DFT results

Formula & Space group & System & Theory & Work function φ [eV] \\
\hline
Ti4Nb3 & I4/mmm & (101) surface, 9.7 Å film & HSEsol & 3.6 \\